Computed values

thermal ALD of Ru on Ru(10-15) from Ru(acac)2(CO)2, then O2, doses: 10 Pa for 2 s then 100 Pa for 10 s, with 5 s purges, acac: acetylacetonate by a mean-field microkinetic model on RPBE//rev-vdW-DF2 (worse than guessing on published processes) (remark: this model missed its lab check; every site acts as a step edge in the model; the model has no sink for the precursor's carbon, so any that stays limits growth; no sign that the precursor is stable; saturation is unsure, as dense layers rebuild the surface) → upper edge of the ALD window within the scanned range of 50 to 400 °C 200 °C
three-step thermal ALD of Mo on the Mo(110) surface with sequential Mo(C6H6)(CO)3, O2 and CH3OH exposures, doses: 10 Pa for 2 s then 100 Pa for 10 s then 100 Pa for 10 s, with 5 s purges by a mean-field microkinetic model on rev-vdW-DF2 (worse than guessing on published processes) (remark: this model missed its lab check; the model has no sink for the precursor's carbon, so any that stays limits growth; no sign that the precursor is stable; saturation is unsure, as dense layers rebuild the surface; rests on which adsorbates are assumed to crowd each other; the precursor may go on decomposing, so the real window may end far lower; the film may be impure) → upper edge of the ALD window within the scanned range of 50 to 400 °C 350 °C
PtSi growth on Si-terminated PtSi(011) (unit cell with b < a < c) by thermal ALD with Pt(CH2CHCH2)2 dosed first and SiH3N(CH3)2 second, doses: 10 Pa for 2 s then 100 Pa for 10 s, with 5 s purges by a mean-field microkinetic model on rev-vdW-DF2 (worse than guessing on published processes) (remark: this model missed its lab check; growth from the precursor alone may be false; the model has no sink for the precursor's carbon, so any that stays limits growth; no sign that the precursor is stable; saturation is unsure, as dense layers rebuild the surface; near this end, a gap in growth may be false, as a full layer can jam in the model) → upper edge of the ALD window within the scanned range of 50 to 400 °C 150 °C